compound	case	theory	remark	absolute height of the 1st of 5 peaks in the oxygen K-edge absorption spectrum [Mb]	X-ray absorption cross-section σ at the 2nd of 5 O K-edge peaks [Mb]	peak absorption cross section σ_peak at the oxygen K edge (3rd peak out of 5) [Mb]	maximum cross-section of the 4th of 5 peaks in the O K-edge absorption spectrum [Mb]	maximum cross-section of the 5th of 5 peaks in the O K-edge absorption spectrum [Mb]
low-density a-InGaZnO4 model with ρ = 5.24 g·cm⁻³	O atom (neighbours Ga at 1.86 Å (which has 4 O), Zn at 1.94 Å (4 O), In at 2.21 Å (6 O)), non-defective cell, melt-quench realization 5, spectrum broadened by 1 eV, photon energies calibrated using the experimental ZnO peak	r2SCAN with half a core hole	not checked against measurements; a learned potential made the glass	1.02	1.01	0.84	0.60	0.62